Calculated properties

LAK with a full core hole on r2SCAN geometries run on amorphous Ga2O3, O atom (neighbours Ga at 1.82 Å (which has 4 O), Ga at 1.90 Å (5 O), Ga at 1.97 Å (5 O)), defect-free, quenched sample 3, 1 eV broadening, energy scale calibrated to ZnO's measured peak (remark: not checked against measurements; a learned potential made the glass) finished: O K-edge σ_abs at peak 1 of 3 = 1.07 Mb, absolute height of the 2nd of 3 peaks in the oxygen K-edge absorption spectrum = 0.87 Mb, O K-edge XANES peak cross-section (peak 3 of 3) = 0.78 Mb
r2SCAN on r2SCAN+rVV10 geometries run on hydrogenated amorphous silicon carbide (a-SiC:H, 42 at.% H, Si40C44H60 cell), reaction Si-Si + HF → Si-F + H-Si of one molecule with one Si-Si bond, at one 2.4 Å bond picked for a low transition state, with the attacked Si bonded to 3 C and 1 Si, and the leaving Si to 3 C and 1 Si at angles of 96°, 101° and 118° to the bond (remark: the same calculation in r2SCAN+rVV10 missed its lab check on reaction energies; the glass is a bond-switching model) finished: reaction energy relative to the gas-phase molecule and the pristine glass (negative = exothermic) = -0.83 eV
DFT (PBEsol) run on oxygen-deficient wurtzite Zn0.67Mg0.33O (6.25% of O sites vacant, no charge compensation), stress-free, one quasi-random Zn32Mg16O45 cell (remark: not checked against measurements) finished: static dielectric tensor component ε_11 = ε_22 at constant strain (3 ∥ c) = 8.86, clamped static relative permittivity along the c axis = 9.94
ωB97M-V//r2SCAN+rVV10 run on Cl-covered Si(110), reaction GeH4(g) + Cl* → H* + GeH3Cl(g) (exchange with a surface group; the two bonds swap partners) at a surface Si atom, 1.25 nm² cell (remark: not checked against measurements; includes the strain of a crowded layer) finished: adsorption energy before reaction (negative if bound) = -0.20 eV, reaction energy from separated reactants to separated products = -0.18 eV, ΔE_rxn from the separated reactants to the adsorbed products, prior to desorption = -0.49 eV, energy of desorption of the gaseous product = 0.31 eV